{"formula": "tetragonal AlZn2Zr", "sg": "P4/mmm, no. 123", "xc": "DFT-r2SCAN", "volume [Å³ per atom]": 16.5}
{"formula": "tetragonal BaLiP", "sg": "P4/nmm, no. 129", "xc": "r²SCAN+rVV10", "density ρ [g/cc]": 3.99, "signed distance to the hull of all other phases (positive above) [meV/atom]": -43, "energy of cohesion [eV per atom]": 3.58}
{"formula": "hexagonal Laves phase Ir3Mg2Si", "xc": "DFT-r2SCAN", "flat-surface solar absorptance [%]": 38, "localised surface plasmon Q factor (−ε1/ε2) for 633 nm light": 0.31, "R(633 nm) [%]": 59, "visible light transmission (VLT) at 10 nm film thickness [%]": 26, "variation of reflectance R with polarisation at 633 nm [points]": 17, "ωp,mid/ωp,max (principal values)": 0.68}
{"formula": "monoclinic B2F7K", "sg": "Pc, no. 7", "xc": "r²SCAN+rVV10", "frequency of the lowest Γ-point optical mode [cm⁻¹]": 36, "highest Γ-point phonon frequency including LO–TO splitting [cm⁻¹]": 1336}
{"formula": "cubic LiPdSb", "sg": "F-43m, no. 216", "xc": "r²SCAN+rVV10", "ΔEf [eV per atom]": -0.54}
{"formula": "cubic Al2OsRh", "sg": "Fm-3m, no. 225", "xc": "DFT-r2SCAN", "electron-phonon resistivity at 300 K [uOhm cm]": 2.6}
{"formula": "rhombohedral BiIn3Li", "sg": "R3m, no. 160", "xc": "r²SCAN+rVV10", "flat-surface solar absorptance [%]": 52, "localised surface plasmon Q factor (−ε1/ε2) for 532 nm light": 0.00, "R(532 nm) [%]": 41, "visible light transmission (VLT) at 10 nm film thickness [%]": 31, "variation of reflectance R with polarisation at 532 nm [points]": 10, "ωp,mid/ωp,max (principal values)": 1}
{"formula": "CaCuN", "sg": "Pnma", "xc": "DFT-r2SCAN", "ΔEf [eV per atom]": -0.42}
{"formula": "orthorhombic CdCu2O2", "sg": "C222, no. 21", "xc": "DFT-HSE06", "volume [Å³ per atom]": 14.7}
{"formula": "trigonal Al3CuPd2", "sg": "P-3m1, no. 164", "xc": "r²SCAN, for the best-conducting or the mean polarisation", "lowest plasmon excitation energy (polarization-averaged or polarized along the best-conducting direction) [eV]": 17.91}
{"formula": "orthorhombic La2NiPt", "sg": "Amm2, no. 38", "xc": "isotropic Eliashberg theory in PBEsol", "superconducting transition temperature from isotropic Eliashberg theory [K]": 0.6}
{"formula": "zavaritskite (BiFO)", "sg": "P4/nmm, no. 129", "experimental value": "band gap = 3.4 eV", "xc": "G0W0 with spin-orbit coupling", "calculated energy band gap [eV]": 4.54}
{"formula": "hexagonal Ge3La5", "sg": "P63/mcm, no. 193", "xc": "r²SCAN+rVV10", "density ρ [g/cc]": 6.27, "signed distance to the hull of all other phases (positive above) [meV/atom]": 38, "energy of cohesion [eV per atom]": 4.98, "total density of states (TDOS) at EF [per eV per atom]": 0.68}
{"formula": "tetragonal F5LiTe", "sg": "I4, no. 79", "case": "wavelength: 532", "xc": "at 532 nm, r²SCAN carried to HSE06's gap by Miller's rule", "effective NLO coefficient at 532 nm for optimised phase-matching angles [pm/V]": 0.04, "nonlinear optical figure of merit d²/n³ for phase matching at 532 nm [pm²/V²]": 0.00, "powder d_eff (λ = 532 nm) [pm/V]": 0.31, "largest nonlinear optical coefficient d at 532 nm with all waves polarised in the same direction [pm/V]": 0.75}
{"formula": "cotunnite-type Cl2Sn", "sg": "Pnma, no. 62", "xc": "r²SCAN+rVV10", "frequency of the highest optical mode at q = 0 neglecting LO–TO splitting [cm⁻¹]": 254, "position of the strongest Raman peak between 120 and 400 cm⁻¹ [cm⁻¹]": 202, "Raman efficiency of the most intense line between 120 and 400 cm⁻¹ [10⁻⁹ per cm and steradian]": 634.5, "total Raman efficiency S_tot in the 120–400 cm⁻¹ window without LO lines [10⁻⁹ per cm and steradian]": 1590.2, "peak area of the strongest Raman mode in the 120–400 cm⁻¹ region normalized to the area of the entire spectrum [%]": 27}
{"formula": "orthorhombic Au2S", "sg": "Pbcm, no. 57", "xc": "r²SCAN+rVV10", "calculated energy band gap [eV]": 1.70}